Simulation summary

1. VNiP2 [Pnma]: DFT-r2SCAN V 3d orbital occupancy per atom 4.2, centroid of the occupied V 3d PDOS (E_F = 0) -2.70 eV, Ni 3d orbital occupancy per atom 8.8, centroid of the occupied Ni 3d PDOS (E_F = 0) -3.03 eV, P 3p orbital occupancy per atom 3.6, centroid of the occupied P 3p PDOS (E_F = 0) -4.98 eV
2. Mo₆NiTe₈ [P1]: DFT-r2SCAN Te 5p orbital occupancy per atom 4.2, centroid of the occupied Te 5p PDOS (E_F = 0) -3.11 eV
3. FeYTlCl₆ [C2]: r2SCAN+U+rVV10 Cl 3p orbital occupancy per atom 5.5, occupied Cl 3p band center relative to the valence band maximum -2.49 eV
4. Ca2AcSbO6 [Pc]: DFT-r2SCAN Ac 6d orbital occupancy per atom 1.1, occupied Ac 6d band center relative to the valence band maximum -2.04 eV, Ac 5f orbital occupancy per atom 0.4, occupied Ac 5f band center relative to the valence band maximum -1.68 eV, Sb 5s orbital occupancy per atom 0.7, occupied Sb 5s band center relative to the valence band maximum -6.96 eV
5. Ce₃Rb₃GeS₈ [R-3m]: r2SCAN+rVV10 Rb 4p orbital occupancy per atom 6.0, centroid of the occupied Rb 4p PDOS (E_F = 0) -11.18 eV, Ce 5d orbital occupancy per atom 2.0, Ce 4f orbital occupancy per atom 1.0, centroid of the occupied Ce 4f PDOS (E_F = 0) -1.17 eV, Ge 4s orbital occupancy per atom 1.9
6. C₁₀H₁₆CuIN₄S₂ [C2/c]: r2SCAN+rVV10 N 2p orbital occupancy per atom 2.8, occupied N 2p band center relative to the valence band maximum -6.73 eV, H 1s orbital occupancy per atom 0.6, occupied H 1s band center relative to the valence band maximum -6.76 eV, Cu 3d orbital occupancy per atom 9.8, occupied Cu 3d band center relative to the valence band maximum -1.14 eV
7. GaPt₂BaGe [I4mm]: DFT-r2SCAN Ga 4p orbital occupancy per atom 2.3, centroid of the occupied Ga 4p PDOS (E_F = 0) -3.23 eV, Ge 4s orbital occupancy per atom 1.6, centroid of the occupied Ge 4s PDOS (E_F = 0) -8.89 eV, Ge 4p orbital occupancy per atom 3.0, centroid of the occupied Ge 4p PDOS (E_F = 0) -3.49 eV
8. HfTi2 [P6/mmm]: DFT-r2SCAN Hf 5d orbital occupancy per atom 3.1, centroid of the occupied Hf 5d PDOS (E_F = 0) -1.78 eV, Ti 3d orbital occupancy per atom 2.9, centroid of the occupied Ti 3d PDOS (E_F = 0) -1.33 eV
9. SnIn₅La₆ [Immm]: DFT-r2SCAN In 5p orbital occupancy per atom 1.9, centroid of the occupied In 5p PDOS (E_F = 0) -1.62 eV, Sn 5s orbital occupancy per atom 1.4, centroid of the occupied Sn 5s PDOS (E_F = 0) -7.35 eV, Sn 5p orbital occupancy per atom 2.7, centroid of the occupied Sn 5p PDOS (E_F = 0) -2.01 eV
10. AgPtSr₄ [P4/mmm]: DFT-r2SCAN Pt 5d orbital occupancy per atom 9.6, centroid of the occupied Pt 5d PDOS (E_F = 0) -3.01 eV, Ag 4d orbital occupancy per atom 9.9, centroid of the occupied Ag 4d PDOS (E_F = 0) -5.29 eV
11. titanium diphosphide [I4/mcm]: DFT-r2SCAN Ti 3d orbital occupancy per atom 2.9, centroid of the occupied Ti 3d PDOS (E_F = 0) -2.46 eV, P 3p orbital occupancy per atom 3.6, centroid of the occupied P 3p PDOS (E_F = 0) -3.72 eV
12. Ta2CrAl3 [R-3m]: DFT-r2SCAN Ta 5d orbital occupancy per atom 4.0, centroid of the occupied Ta 5d PDOS (E_F = 0) -1.98 eV, Cr 3d orbital occupancy per atom 5.2, centroid of the occupied Cr 3d PDOS (E_F = 0) -2.04 eV, Al 3p orbital occupancy per atom 2.4, centroid of the occupied Al 3p PDOS (E_F = 0) -3.80 eV
13. Pt₂YB₂ [C2/c]: DFT-r2SCAN Y 4d orbital occupancy per atom 1.9, centroid of the occupied Y 4d PDOS (E_F = 0) -3.35 eV, Pt 5d orbital occupancy per atom 8.7, centroid of the occupied Pt 5d PDOS (E_F = 0) -4.71 eV, B 2p orbital occupancy per atom 2.6, centroid of the occupied B 2p PDOS (E_F = 0) -5.01 eV
14. Au₃Pd₂Mn [Fddd]: DFT-r2SCAN Mn 3d orbital occupancy per atom 5.4, centroid of the occupied Mn 3d PDOS (E_F = 0) -3.47 eV, Pd 4d orbital occupancy per atom 9.5, centroid of the occupied Pd 4d PDOS (E_F = 0) -2.43 eV, Au 5d orbital occupancy per atom 9.7, centroid of the occupied Au 5d PDOS (E_F = 0) -4.51 eV
15. ZrNiF₆ [R-3]: r2SCAN+U Ni 3d orbital occupancy per atom 8.1, occupied Ni 3d band center relative to the valence band maximum -1.29 eV, Zr 4d orbital occupancy per atom 1.5, occupied Zr 4d band center relative to the valence band maximum -3.74 eV, F 2p orbital occupancy per atom 5.6, occupied F 2p band center relative to the valence band maximum -2.79 eV
16. chromium tantalate [C2/m]: r2SCAN+U Cr 3d orbital occupancy per atom 4.0, occupied Cr 3d band center relative to the valence band maximum -2.42 eV, Ta 5d orbital occupancy per atom 2.4, occupied Ta 5d band center relative to the valence band maximum -4.77 eV, O 2p orbital occupancy per atom 4.9, occupied O 2p band center relative to the valence band maximum -3.71 eV
17. V₃NbC₂As₂ [P3m1]: DFT-r2SCAN Nb 4d orbital occupancy per atom 4.2, V 3d orbital occupancy per atom 3.9, centroid of the occupied V 3d PDOS (E_F = 0) -2.94 eV, C 2p orbital occupancy per atom 3.3, centroid of the occupied C 2p PDOS (E_F = 0) -4.60 eV, As 4s orbital occupancy per atom 1.6
18. LaAgSe₂O₈ [P-3m1]: DFT-r2SCAN Se 4p orbital occupancy per atom 1.4, occupied Se 4p band center relative to the valence band maximum -5.84 eV, O 2p orbital occupancy per atom 4.8, occupied O 2p band center relative to the valence band maximum -2.74 eV
19. NiFe2Te2 [Ibam]: r2SCAN+rVV10 Te 5p orbital occupancy per atom 4.5, centroid of the occupied Te 5p PDOS (E_F = 0) -3.96 eV
20. SnZnSr₂S₅ [Cmc2₁]: DFT-r2SCAN Zn 3d orbital occupancy per atom 10, occupied Zn 3d band center relative to the valence band maximum -5.98 eV, Sn 5s orbital occupancy per atom 1.2, occupied Sn 5s band center relative to the valence band maximum -7.83 eV, Sn 5p orbital occupancy per atom 2.0, S 3p orbital occupancy per atom 5.1
21. Cr₂LiAsO₆ [R3]: r2SCAN+U O 2p orbital occupancy per atom 5.0, occupied O 2p band center relative to the valence band maximum -3.62 eV
22. AuCoSc₂C [P4/mmm]: DFT-r2SCAN Sc 3d orbital occupancy per atom 1.8, centroid of the occupied Sc 3d PDOS (E_F = 0) -2.65 eV, Co 3d orbital occupancy per atom 7.7, centroid of the occupied Co 3d PDOS (E_F = 0) -2.48 eV, Au 5d orbital occupancy per atom 9.6, centroid of the occupied Au 5d PDOS (E_F = 0) -5.07 eV
23. Sn₅Rh₃Ca₂ [Cmc2₁]: DFT-r2SCAN Rh 4d orbital occupancy per atom 8.6, centroid of the occupied Rh 4d PDOS (E_F = 0) -2.33 eV, Sn 5s orbital occupancy per atom 1.5, centroid of the occupied Sn 5s PDOS (E_F = 0) -7.52 eV, Sn 5p orbital occupancy per atom 2.8, centroid of the occupied Sn 5p PDOS (E_F = 0) -3.02 eV
24. TlRbCs₂O₃ [C2/m]: r2SCAN+rVV10 Tl 6p orbital occupancy per atom 0.9, occupied Tl 6p band center relative to the valence band maximum -2.16 eV, O 2p orbital occupancy per atom 5.1, occupied O 2p band center relative to the valence band maximum -0.78 eV
25. Ag₂YAsSe₄ [P2/m]: DFT-r2SCAN Se 4p orbital occupancy per atom 4.7, occupied Se 4p band center relative to the valence band maximum -2.91 eV
26. Ga₃Ir₂La₃ [Cmcm]: DFT-r2SCAN La 5d orbital occupancy per atom 2.1, centroid of the occupied La 5d PDOS (E_F = 0) -2.29 eV, La 4f orbital occupancy per atom 0.2, centroid of the occupied La 4f PDOS (E_F = 0) -1.62 eV, Ir 5d orbital occupancy per atom 8.0, centroid of the occupied Ir 5d PDOS (E_F = 0) -2.59 eV
27. Al₂CuTi [P4/mmm]: DFT-r2SCAN Ti 3d orbital occupancy per atom 3.2, centroid of the occupied Ti 3d PDOS (E_F = 0) -1.63 eV, Cu 3d orbital occupancy per atom 9.7, centroid of the occupied Cu 3d PDOS (E_F = 0) -3.37 eV, Al 3p orbital occupancy per atom 2.4, centroid of the occupied Al 3p PDOS (E_F = 0) -3.44 eV
28. IrLa₆Cl₁₁ [C2/m]: r2SCAN+rVV10 Cl 3p orbital occupancy per atom 5.4, occupied Cl 3p band center relative to the valence band maximum -5.48 eV
29. ScCsH₂As₂O₈ [P2₁/c]: DFT-r2SCAN As 4s orbital occupancy per atom 0.5, occupied As 4s band center relative to the valence band maximum -8.38 eV, As 4p orbital occupancy per atom 1.2, occupied As 4p band center relative to the valence band maximum -4.49 eV, O 2p orbital occupancy per atom 5.0, occupied O 2p band center relative to the valence band maximum -2.21 eV
30. LaY2Mg3RhIr2 [Amm2]: DFT-r2SCAN Rh 4d orbital occupancy per atom 8.8, centroid of the occupied Rh 4d PDOS (E_F = 0) -2.24 eV, Ir 5d orbital occupancy per atom 8.3, centroid of the occupied Ir 5d PDOS (E_F = 0) -2.43 eV
31. Cs₄P₂S₉ [C2/c]: r2SCAN+rVV10 Cs 5p orbital occupancy per atom 6.0, occupied Cs 5p band center relative to the valence band maximum -7.49 eV, P 3p orbital occupancy per atom 2.8, S 3p orbital occupancy per atom 4.6, occupied S 3p band center relative to the valence band maximum -2.10 eV
32. yttrium platinum borocarbide [I4/mmm]: DFT-r2SCAN C 2p orbital occupancy per atom 3.4, centroid of the occupied C 2p PDOS (E_F = 0) -4.83 eV